Crystal	Symmetry	Theory	Remark	Onset of direct absorption at 1 per μm [eV]	Calculated onset above band gap [eV]	Onset of direct absorption at 10 per μm [eV]	Direct absorption at 589 nm [per μm]	Efficiency of an ideal solar cell 0.5 μm thick by direct absorption [%]
C14H12ClNO2S	P-1, #2	r2SCAN+rVV10 shifted to the HSE06 gap	-	4.09	0.11	4.21	0.00	0.0
thallium manganese neptunium bromide (TlMnNpBr6)	P-31c, #163	r2SCAN+U+rVV10 shifted to the HSE06 gap	-	4.57	0.88	4.66	0.00	0.1
rubidium thallium gallium fluoride (Rb2TlGa3F12)	R-3m, #166	r2SCAN shifted to the HSE06 gap	-	6.12	0.14	6.23	0.00	0.0
radium copper tungsten oxide (Ra2CuWO6)	I4/mmm, #139	r2SCAN shifted to the HSE06 gap	-	3.50	0.11	3.54	0.00	1.2
Na2Cd(SO4)2	C2/c	r2SCAN shifted to the HSE06 gap	-	6.72	0.72	7.61	0.00	0.0
potassium mercury protactinium iodide (K2HgPaI6)	R3, #146	r2SCAN+rVV10 shifted to the HSE06 gap	-	4.22	1.12	4.29	0.00	0.1
9R-ZnS	R3m	r2SCAN shifted to the HSE06 gap	-	3.46	0.04	4.71	0.00	1.4
Sr2(PO4)Cl	Pbcm	r2SCAN shifted to the HSE06 gap	-	7.21	0.44	7.95	0.00	0.0
C9H4OF4	P1, #1	r2SCAN+rVV10 shifted to the HSE06 gap	-	4.38	0.00	4.42	0.00	0.0
RbKTl2I4	P2/m	r2SCAN+rVV10 shifted to the HSE06 gap	-	4.03	0.27	4.51	0.00	0.1
Pb2O(CO3)	P212121	r2SCAN shifted to the HSE06 gap	-	4.59	0.08	4.77	0.00	0.0
K2Na2Nd4Nb2O13	C2/c, #15	r2SCAN shifted to the HSE06 gap	4f levels left out	5.52	0.03	5.76	0.00	0.0